{"compound": "tetragonal MgEuCs₂Sb₂", "space_group": "P4̄m2", "method": "r2SCAN+rVV10", "magnitude of the Eu spin magnetic moment with spin-orbit coupling [μB]": 6.83}
{"compound": "rhombohedral V₃Ti₂KO₁₂", "space_group": "R3̄c", "method": "r2SCAN", "electron effective mass in the ab plane [m_0]": 1.7, "effective mass of electrons along the crystallographic c axis [m_0]": 1.3}